Within LC-ωPBE-D3(BJ)/SMD//B3LYP-D4, Si-Sn bond breaking by HF2⁻(aq) in SiGeSn modeled as a Si(OH)3-SnH3 cluster (3 additional explicit water molecules, 1 M etchant, associative mechanism) (remark: this method missed its lab check) is found to have a relative Gibbs energy of the pre-reactive complex (25 °C, separated reactants as zero) of 14.6 kJ mol⁻¹, a ΔG_TS1 relative to the sum of the isolated reactants (Si–F bond making, T = 25 °C) of 48.9 kJ mol⁻¹, a G_rel of the 1st intermediate (adduct, T = 25 °C, referenced to separated reactants) of 40.8 kJ mol⁻¹, a Gibbs free energy of the second intermediate (bond cleaved, new group on the central atom) relative to the separated reactants at 25 °C of 0.3 kJ mol⁻¹, a G(TS3, H transfer) − G(isolated reactants) at 25 °C of 4.6 kJ mol⁻¹ and a ΔG(separated reactants → product complex) at 25 °C of -83.7 kJ mol⁻¹.